Simulation summary

amorphous SiO2 with 4.1×10¹⁴ OH/cm², reaction O-H* + MoO2Cl2 → O-MoO2Cl* + HCl at a full inhibitor layer of methanesulfonic acid (bound by MeSO3H + OH* → CH3SO3* + H2O; 3.4 per nm²), less one molecule per cell,, A = 1.45 nm², P = 10 Pa by transition-state theory on ωB97M-V//r²SCAN+rVV10 (remark: not checked against measurements; one patch of a glass that a learned potential made; the slab has a lower form; with estimated vibrations) -> Arrhenius activation energy for reaction from the adsorbed state (400 °C) 0.82 eV, log10 of the rate constant from the adsorbed state in s⁻¹ at 400 °C 5.5, log10(k_−1/s⁻¹) for the reverse step at 400 °C 12.1, lg of the reactive collision probability at the surface at 400 °C -6.5
unpassivated, adsorbate-free p(2x2) Ge(100) with asymmetric surface dimers, reaction AsH3 → AsH2* + H*, A = 1.28 nm², P = 10 Pa by transition-state theory on r²SCAN+rVV10 (remark: this method missed its lab check on sticking probabilities; a lower path may exist) -> Arrhenius activation energy for reaction from the adsorbed state (250 °C) 0.32 eV, log10 of the pre-exponential factor for the reaction from the adsorbed state in s⁻¹ at 250 °C 12.3, log10 of the rate constant from the adsorbed state in s⁻¹ at 250 °C 9.3, log10(k_−1/s⁻¹) for the reverse step at 250 °C 2.0, log10 of forward reaction events per site per second at 250 °C, disregarding the reverse reaction 4.3
non-crystalline Si3N4 with 4.3 surface NH2 and 4.3 surface NH per square nanometer, reaction N-H* + SiMe(NMe2)3 → N-SiMe(NMe2)2* + HNMe2 (SiMe(NMe2)3 = tris(dimethylamino)(methyl)silane), A = 1.16 nm², P = 10 Pa by transition-state theory on ωB97M-V//r²SCAN+rVV10 (remark: r2SCAN+rVV10 missed its lab check on sticking probabilities; its edge-sharing tetrahedra may be unusually reactive; one patch of a glass that a learned potential made; the slab has a lower form) -> Arrhenius activation energy for reaction from the adsorbed state (250 °C) 1.59 eV, log10 of the rate constant from the adsorbed state in s⁻¹ at 250 °C -4.6, log10(k_−1/s⁻¹) for the reverse step at 250 °C -7.5, lg of the reactive collision probability at the surface at 250 °C -15.6
bare Pt(111) surface, reaction MoO2Cl2 → MoO2Cl* + Cl* at a full inhibitor layer of 3-hexyne (bound by hexyne → C6H9* + ½ H2; 3.0 per nm²), less one molecule per cell,, A = 1.67 nm², P = 10 Pa by transition-state theory on rev-vdW-DF2//r²SCAN+rVV10 (remark: not checked against measurements; from a constrained structure, not a true saddle; with estimated vibrations) -> Arrhenius activation energy for reaction from the adsorbed state (400 °C) 0.25 eV, log10 of the rate constant from the adsorbed state in s⁻¹ at 400 °C 11.4, log10(k_−1/s⁻¹) for the reverse step at 400 °C 11.2, log10 of forward reaction events per site per second at 400 °C, disregarding the reverse reaction 4.2